Simulation summary

Calculations on La3Co4Ge4 in C2/m, #12 with r²SCAN yield a Drude plasma energy ħΩ_p of 1.72 eV, an RMS Fermi velocity of 2.36 ×10⁵ m/s, a ρλ of 41.5 ×10⁻¹⁶ Ω m², a plasma frequency along the direction where it is lowest of 0.98 eV, a ħω_p (max) of 2.46 eV and a best-axis ρλ of 21.2 ×10⁻¹⁶ Ω m².
With r²SCAN, we obtain for Ni3Zn2As in R-3m a Drude plasma energy ħΩ_p of 4.63 eV, an RMS Fermi velocity of 4.02 ×10⁵ m/s, a ρλ of 10.8 ×10⁻¹⁶ Ω m², a plasma frequency along the direction where it is lowest of 3.43 eV, a ħω_p (max) of 6.37 eV and a best-axis ρλ of 6.43 ×10⁻¹⁶ Ω m².
With r²SCAN, we obtain for Li2Mg6Au in P-3m1 a Drude plasma energy ħΩ_p of 6.32 eV, an RMS Fermi velocity of 10.2 ×10⁵ m/s, a ρλ of 12.9 ×10⁻¹⁶ Ω m², a plasma frequency along the direction where it is lowest of 5.94 eV, a ħω_p (max) of 6.50 eV and a best-axis ρλ of 12.2 ×10⁻¹⁶ Ω m².
Calculations on Hf3Pd2ZnAl3 in P-62m, #189 with r²SCAN yield a Drude plasma energy ħΩ_p of 3.04 eV, an RMS Fermi velocity of 3.78 ×10⁵ m/s, a ρλ of 21.1 ×10⁻¹⁶ Ω m², a plasma frequency along the direction where it is lowest of 2.31 eV, a ħω_p (max) of 4.13 eV and a best-axis ρλ of 12.6 ×10⁻¹⁶ Ω m².
With r2SCAN+U+rVV10, we obtain for In2CrF4 in P2/m a Drude plasma energy ħΩ_p of 2.67 eV, an RMS Fermi velocity of 6.37 ×10⁵ m/s, a ρλ of 47.8 ×10⁻¹⁶ Ω m², a plasma frequency along the direction where it is lowest of 0.53 eV, a ħω_p (max) of 3.43 eV and a best-axis ρλ of 28.4 ×10⁻¹⁶ Ω m².
Calculations on La2PtGe3 in Fmmm, #69 with r²SCAN yield a Drude plasma energy ħΩ_p of 2.86 eV, an RMS Fermi velocity of 3.72 ×10⁵ m/s, a ρλ of 23.6 ×10⁻¹⁶ Ω m², a plasma frequency along the direction where it is lowest of 2.68 eV, a ħω_p (max) of 2.98 eV and a best-axis ρλ of 21.7 ×10⁻¹⁶ Ω m².
Calculations on LaMg8Zn4 in I4/mmm, #139 with r²SCAN yield a Drude plasma energy ħΩ_p of 4.51 eV, an RMS Fermi velocity of 7.42 ×10⁵ m/s, a ρλ of 19.4 ×10⁻¹⁶ Ω m², a plasma frequency along the direction where it is lowest of 3.75 eV, a ħω_p (max) of 5.72 eV and a best-axis ρλ of 13.1 ×10⁻¹⁶ Ω m².
Calculations on Y2HfIr4Ga3 in P-4m2 with r²SCAN yield a Drude plasma energy ħΩ_p of 3.14 eV, an RMS Fermi velocity of 4.13 ×10⁵ m/s, a ρλ of 21.2 ×10⁻¹⁶ Ω m², a plasma frequency along the direction where it is lowest of 2.12 eV, a ħω_p (max) of 3.54 eV and a best-axis ρλ of 16.6 ×10⁻¹⁶ Ω m².
Calculations on Ti3Fe8In in R3m, #160 with r²SCAN yield a Drude plasma energy ħΩ_p of 2.97 eV, an RMS Fermi velocity of 3.02 ×10⁵ m/s, a ρλ of 18.8 ×10⁻¹⁶ Ω m², a plasma frequency along the direction where it is lowest of 2.72 eV, a ħω_p (max) of 3.09 eV and a best-axis ρλ of 17.1 ×10⁻¹⁶ Ω m².
With r²SCAN, we obtain for Zr5Rh6Zn in Immm, #71 a Drude plasma energy ħΩ_p of 3.74 eV, an RMS Fermi velocity of 3.55 ×10⁵ m/s, a ρλ of 13.5 ×10⁻¹⁶ Ω m², a plasma frequency along the direction where it is lowest of 2.87 eV, a ħω_p (max) of 4.40 eV and a best-axis ρλ of 10.4 ×10⁻¹⁶ Ω m².
With r²SCAN, we obtain for Zr2MnRh in P4/mmm, #123 a Drude plasma energy ħΩ_p of 5.44 eV, an RMS Fermi velocity of 4.73 ×10⁵ m/s, a ρλ of 8.54 ×10⁻¹⁶ Ω m², a plasma frequency along the direction where it is lowest of 5.38 eV, a ħω_p (max) of 5.56 eV and a best-axis ρλ of 7.98 ×10⁻¹⁶ Ω m².
Calculations on Mg2NiAuN in P4/mmm with r²SCAN yield a Drude plasma energy ħΩ_p of 3.00 eV, an RMS Fermi velocity of 5.30 ×10⁵ m/s, a ρλ of 32.8 ×10⁻¹⁶ Ω m², a plasma frequency along the direction where it is lowest of 2.82 eV, a ħω_p (max) of 3.33 eV and a best-axis ρλ of 22.5 ×10⁻¹⁶ Ω m².